{"formula": "PdAuIn", "sg": "I4mm", "case": "-0.75% uniaxial strain along [001]", "xc": "r2SCAN meta-GGA", "mean transverse strain [%]": 0.355}
{"formula": "ilmenite-type zinc tin trioxide", "sg": "R-3", "case": "-2% uniaxial strain along [0001]", "xc": "HSE06 hybrid DFT", "mean transverse strain [%]": 0.428}
{"formula": "VWCN", "sg": "P3m1", "case": "+0.8% uniaxial strain along [1-100]", "xc": "r2SCAN meta-GGA", "mean transverse strain [%]": -0.209}
{"formula": "In2S2Te", "sg": "R3m", "case": "-1.5% uniaxial strain along [0001]", "xc": "r²SCAN+D3(BJ)", "mean transverse strain [%]": 0.255}
{"formula": "La2FeCoO6", "sg": "R-3", "case": "-2.25% uniaxial strain along [0001]", "xc": "r2SCAN meta-GGA", "mean transverse strain [%]": 0.633}
{"formula": "SrMg2Ag4", "sg": "I4/mmm", "case": "+1% uniaxial strain along [110]", "xc": "r2SCAN meta-GGA", "mean transverse strain [%]": -0.302}
{"formula": "CsK2AsO4", "sg": "I-42m", "case": "+0.5% uniaxial strain along [110]", "xc": "HSE06 hybrid DFT", "mean transverse strain [%]": -0.220}
{"formula": "ScNi3Ga2", "sg": "P6_3/mmc", "case": "-2% uniaxial strain along [0001]", "xc": "r2SCAN meta-GGA", "mean transverse strain [%]": 0.474}
{"formula": "RhLiZnGa", "sg": "Pm", "case": "+0.75% uniaxial strain along [001]", "xc": "r2SCAN meta-GGA", "mean transverse strain [%]": -0.173}
{"formula": "BaCuAg2In", "sg": "I4mm", "case": "-3% uniaxial strain along [001]", "xc": "r2SCAN meta-GGA", "mean transverse strain [%]": 1.082}
{"formula": "Ti4Mn3Rh", "sg": "P4/mmm", "case": "-4.5% uniaxial strain along [110]", "xc": "r2SCAN meta-GGA", "mean transverse strain [%]": 1.677}
{"formula": "YCo3", "sg": "R-3m", "case": "+0.8% uniaxial strain along [0001]", "xc": "DFT (PBEsol)", "mean transverse strain [%]": -0.269}
{"formula": "ordered InP0.8Sb0.2", "sg": "I-4m2", "case": "-0.75% uniaxial strain along [001]", "xc": "r2SCAN meta-GGA", "mean transverse strain [%]": 0.265}
{"formula": "Zr6N", "sg": "P-31m", "case": "+0.5% uniaxial strain along [11-20]", "xc": "r2SCAN meta-GGA", "mean transverse strain [%]": -0.133}
{"formula": "In4Ga2AlP7", "sg": "R3m", "case": "+1% uniaxial strain along [1-100]", "xc": "r2SCAN meta-GGA", "mean transverse strain [%]": -0.248}
{"formula": "Rb2FeF5", "sg": "P4/mmm", "case": "+3% uniaxial strain along [001]", "xc": "HSE06 hybrid DFT", "mean transverse strain [%]": -0.874}
{"formula": "BaSr2Ti3O9", "sg": "P-3m1", "case": "+1.6% uniaxial strain along [11-20]", "xc": "r2SCAN meta-GGA", "mean transverse strain [%]": -0.355}
{"formula": "MAX-phase niobium gallium carbide", "case": "+0.5% uniaxial strain along [0001]", "xc": "r2SCAN meta-GGA", "mean transverse strain [%]": -0.172}
{"formula": "Ba2LaRuO6", "sg": "R-3", "case": "+3% uniaxial strain along [0001]", "xc": "HSE06 hybrid DFT", "mean transverse strain [%]": -1.035}
{"formula": "Sb4Te3", "sg": "R-3m", "case": "+1.2% uniaxial strain along [0001]", "xc": "r²SCAN+D3(BJ)", "mean transverse strain [%]": -0.260}
{"formula": "ordered Ge0.75Si0.25C", "sg": "P-6m2", "case": "+1% uniaxial strain along [11-20]", "xc": "r²SCAN+rVV10", "mean transverse strain [%]": -0.211}
{"formula": "ordered Ga0.75Al0.25Se0.5S0.5", "sg": "P3m1", "case": "+2.4% uniaxial strain along [1-100]", "xc": "HSE06+D3", "mean transverse strain [%]": -0.485}
{"formula": "CsRb2RhO4", "sg": "I-4m2", "case": "-1% uniaxial strain along [001]", "xc": "HSE06 hybrid DFT", "mean transverse strain [%]": 0.169}
{"formula": "corundum-type diindium trisulfide", "case": "+0.5% uniaxial strain along [11-20]", "xc": "HSE06 hybrid DFT", "mean transverse strain [%]": -0.178}
{"formula": "Pd3Te8", "sg": "R-3", "case": "+1.6% uniaxial strain along [0001]", "xc": "r2SCAN meta-GGA", "mean transverse strain [%]": -0.509}
{"formula": "TiSiC2", "sg": "P6_3mc", "case": "+0.75% uniaxial strain along [11-20]", "xc": "r2SCAN meta-GGA", "mean transverse strain [%]": -0.174}
{"formula": "C6H11NO2", "sg": "P-1", "case": "+1.5% uniaxial strain along [010]", "xc": "r²SCAN+D3(BJ)", "remark": "doubtful: a label or description may not fit the structure that was computed", "mean transverse strain [%]": -0.366}
{"formula": "Ac2HfN2S2", "sg": "I4/mmm", "case": "+1.5% uniaxial strain along [001]", "xc": "HSE06 hybrid DFT", "mean transverse strain [%]": -0.173}
{"formula": "D022 VPt3", "case": "-1% uniaxial strain along [001]", "xc": "r2SCAN meta-GGA", "mean transverse strain [%]": 0.342}
{"formula": "Zr2Ni4GaSb", "sg": "P-3m1", "case": "-2% uniaxial strain along [1-100]", "xc": "r2SCAN meta-GGA", "mean transverse strain [%]": 0.679}
{"formula": "ordered Ba0.5Sr0.5Co2O4", "sg": "P-3", "case": "-3% uniaxial strain along [0001]", "xc": "DFT (PBEsol)", "mean transverse strain [%]": 0.980}
{"formula": "ilmenite-type CuVO3", "sg": "R-3", "case": "+4.5% uniaxial strain along [0001]", "xc": "r2SCAN meta-GGA", "mean transverse strain [%]": -0.962}